## YLi<sub>2</sub>O<sub>6</sub>I (space group R-3)
GGA-PBEsol results
m<sub>e</sub>*: 1.02 mₑ